Simulation summary

crystal; symmetry; system; method; volume [Å³ per atom]
Sr2Pt6Si; C2/m; +1.5% uniaxial strain along [100]; hybrid DFT (HSE06); 18.6